GaAl3P4 (space group P-43m), Bi on P's site, an ordered alloy by DD-RSH-CAM -> shortest Bi–Al separation, defect charge +1 2.65 Å, Bi displacement from the ideal lattice site, charge state +1 0.09 Å, shortest Bi–Al separation, defect charge 0 2.61 Å, Bi displacement from the ideal lattice site, charge state 0 0.02 Å